Calculated properties

Crystal; Symmetry; Case; Theory; Remark; Result
4H-SiC; P63mc; Al on Si's site next to Be on Si's site, 4H polytype, charge 0, spin 1/2, on the hexagonal site of Si and the quasi-cubic site of Si, about Cs symmetry, nucleus: Si with 4 C at 1.87 to 1.90 Å, 1.87 Å from the atom with the most spin, mean of 2 alike, the higher in isotropic coupling's size of 2 such; HSE06 hybrid DFT; "the ground state is unsure; may be spin-contaminated"; "net spin on the atom (in its Voronoi cell) 0.001 electrons; net s spin on the atom (in its PAW sphere) -0.002 electrons; net p spin on the atom (in its PAW sphere) -0.005 electrons; net d spin on the atom (in its PAW sphere) 0.006 electrons"
baddeleyite-type HfO2; -; (Nb_Hf + O_i) complex, charge 0, spin 1/2, about C1 symmetry, nucleus: Nb with 7 O at 1.93 to 2.33 Å, part of the defect, 3.66 Å from the atom with the most spin; HSE06 hybrid DFT; this charge is never the stable one; "net spin on the atom (in its Voronoi cell) -0.001 electrons; net d spin on the atom (in its PAW sphere) -0.001 electrons"